Calculated properties

Compound; Symmetry; Case; Method; Remark; Isotropic ⁷³Ge hyperfine constant [MHz]; Uniaxial part (A∥ − A_iso)/2 of the Ge-73 hyperfine tensor [MHz]
diamond-cubic germanium; #227; Mnᵢ defect, at the measured lattice, charge +1, spin 2, about C3v symmetry, nucleus: Ge with 4 Ge at 2.45 to 2.53 Å and 1 Mn at 2.46 Å, 2.46 Å from the atom with the most spin; PBEsol on HSE06 geometries; the isotropic part lacks core polarization; 8.03; 0.75